Simulation summary

## FrRb2Ag3As2 [R-3m], Se substituting for As, 1 in 8
rVV10 results
remark: doubtful
energy of substitution: -0.3 eV

## V3SnO8 [P2, #3], Ta incorporated on the vanadium sublattice (Ta_V) (site 2 of 3), on 1 of 6 sublattice sites
MS0 results
remark: doubtful: it includes the strain energy of another functional's geometry
energy of substitution: -1.5 eV

## Ru3PtAl4 [Pmmm, #47], Ga incorporated on the Al sublattice (Ga_Al) (next to 6 Al, 2 Pt and 6 Ru), on 1 of 16 sublattice sites
GGA-PBEsol results
energy of substitution: 0.7 eV

## Sr2CoO2Br2 [I4/mmm, #139], Cl incorporated on the O sublattice (Cl_O), on 1 of 10 sublattice sites
BEEF-vdW results
remark: doubtful: it includes the strain energy of another functional's geometry
energy of substitution: 2.1 eV

## Sc4AuZnGa2 [R-3m], Cd substituting for Zn, 1 in 4
HSE results
energy of substitution: 0.3 eV

## Ag2GeSiTe4 [Fmm2, #42], In incorporated on the Ge sublattice (In_Ge), on 1 of 4 sublattice sites
r²SCAN results
energy of substitution: -0.8 eV

## Ta2Co3Si [P63/mmc, #194], Ga incorporated on the Si sublattice (Ga_Si), on 1 of 6 sublattice sites
r2SCAN+SOC results
remark: doubtful: it includes the strain energy of another functional's geometry
energy of substitution: 1.3 eV

## Cd5ZnSe3Te3 [P3m1, #156], Sb incorporated on the Te sublattice (Sb_Te) (site 2 of 3), on 1 of 9 sublattice sites
GGA-PBEsol results
energy of substitution: 1.6 eV

## Rh5Ge7 [I4mm, #107], As incorporated on the Ge sublattice (As_Ge) (site 1 of 3), on 1 of 21 sublattice sites
HSE results
energy of substitution: -0.3 eV

## tantalum tetratelluride (TaTe4) [C2/c, #15], Pd incorporated on the Ta sublattice (Pd_Ta), on 1 of 6 sublattice sites
GGA-PBEsol results
remark: doubtful
energy of substitution: 1.7 eV

## Ta3B2 [P4/mbm, #127], Nb incorporated on the Ta sublattice (Nb_Ta) (12-fold site), on 1 of 24 sublattice sites
r2SCAN+SOC results
energy of substitution: 0.1 eV

## La3Pd4Zn4 [C2/m], Ge substituting for Zn, 1 in 12
GGA-PBEsol results
energy of substitution: -0.6 eV

## BaAg3In4 [P4/mmm, #123], Cs incorporated on the Ba sublattice (Cs_Ba), on 1 of 4 sublattice sites
optPBE-vdW results
energy of substitution: 1.4 eV

## Cu3Au-type TiIr3, Sc incorporated on the Ti sublattice (Sc_Ti), on 1 of 8 sublattice sites
r2SCAN+SOC results
energy of substitution: 0.5 eV

## Ag2In2Se3Te [C2], Ga substituting for In, 1 in 8
r²SCAN results
energy of substitution: 0.1 eV

## Mn2CoGe [F-43m, #216], Pd incorporated on the Co sublattice (Pd_Co), on 1 of 8 sublattice sites
r²SCAN results
remark: doubtful: the cells may be in different spin or electronic states, so their differences needn't come from the stated change
energy of substitution: -1.3 eV

## CaY2Al9 [R-3m], Sr substituting for Y, 1 in 8
HSE results
energy of substitution: 1.2 eV

## CuCNS [P63mc], Te substituting for S, 1 in 8
BLYP results
remark: doubtful: it includes the strain energy of another functional's geometry
energy of substitution: 0.8 eV

## YAu4Zn3 [R-3m, #166], Sc incorporated on the Y sublattice (Sc_Y), on 1 of 4 sublattice sites
OFR2 results
remark: doubtful: it includes the strain energy of another functional's geometry
energy of substitution: 0.6 eV

## InGa3Al2As6 [C2], Tl substituting for Ga (site 1 of 2), 1 in 12
GGA-PBEsol results
energy of substitution: 1.1 eV

## Sc2VIr5B2 [P4/mbm, #127], C incorporated on the B sublattice (C_B), on 1 of 8 sublattice sites
SevenNet-0 (machine-learned potential) results
energy of substitution: 2.2 eV

## Ti3Ni4 [R-3, #148], Rh incorporated on the Ni sublattice (Rh_Ni) (14-fold site), on 1 of 16 sublattice sites
HSE results
remark: doubtful: it includes the strain energy of another functional's geometry
energy of substitution: -1.4 eV

## In4NP2As [P1, #1], Pb incorporated on the In sublattice (Pb_In) (site 3 of 4), on 1 of 16 sublattice sites
AM05 results
remark: doubtful: it includes the strain energy of another functional's geometry
energy of substitution: 0.8 eV

## A15 V3Sn, Ge incorporated on the Sn sublattice (Ge_Sn), on 1 of 8 sublattice sites
DFT-LDA results
remark: doubtful: it includes the strain energy of another functional's geometry
energy of substitution: -1.2 eV

## PbSnSSe [Cm], As substituting for Se (next to 2 Pb and 3 Sn), 1 in 6
rVV10 results
energy of substitution: 1.5 eV

## Ga3AlP3As [Pmm2, #25], Pb incorporated on the Al sublattice (Pb_Al), on 1 of 4 sublattice sites
GGA-PBEsol results
energy of substitution: 2.4 eV

## LiScC2O6 [R-3, #148], Ge incorporated on the C sublattice (Ge_C), on 1 of 8 sublattice sites
GGA-PBEsol results
remark: doubtful: two programs disagree under PBEsol
energy of substitution: 1.1 eV

## Ti2ZnN [P63/mmc], F substituting for N, 1 in 8
GGA-PBEsol results
energy of substitution: 1.4 eV

## Si2GeSn [R3m, #160], Bi incorporated on the Sn sublattice (Bi_Sn) (site 1 of 2), on 1 of 8 sublattice sites
HSE results
energy of substitution: 1.3 eV

## Pd3Au2In3 [P63/mcm, #193], Hg incorporated on the Au sublattice (Hg_Au), on 1 of 8 sublattice sites
PET-OMAD-S (machine-learned potential) results
energy of substitution: 0.1 eV

## WP2 [C2/m], Sr substituting for W, 1 in 12
HSE results
energy of substitution: 3.8 eV

## La5NS4 [C2/m, #12], Zr incorporated on the La sublattice (Zr_La) (site 2 of 3), on 1 of 15 sublattice sites
GGA-PBEsol results
energy of substitution: 0.8 eV